Calculated properties

PW91 gives NiMn3La4Si4 (space group Pmm2, #25) a density of states within about 0.4 eV of the Fermi level of 0.896 states/eV per atom, a spin polarisation near the Fermi level of -35.35 % and a largest spin moment on one atom of 1.698 μB.
RPBE gives CoVSi (space group Pnma, #62) (-2% (100) biaxial strain) a density of states within about 0.4 eV of the Fermi level of 0.722 states/eV per atom.
DFT-LDA gives PtSTe (space group Cm, #8) (Pm-ordered, unlike-pair fraction 50%) a density of states within about 0.4 eV of the Fermi level of 0.280 states/eV per atom.
r²SCAN predicts that Mo2TiWS8 (space group P-6m2, #187) has a density of states within about 0.4 eV of the Fermi level of 0.133 states/eV per atom.